Computed values

Zn3Cu2La (#191) was studied in r²SCAN, where its interband ε2 (0.5 eV) equals 64, its interband ε2 (0.75 eV) equals 60, its interband ε2 (1 eV) equals 42, its interband ε2 (1.25 eV) equals 27, its interband ε2 (1.5 eV) equals 22 and its interband ε2 (2 eV) equals 13. Ga2NbHf3 (#65) was studied in r²SCAN, where its interband ε2 (3 eV) equals 16 and its interband ε2 (5 eV) equals 11.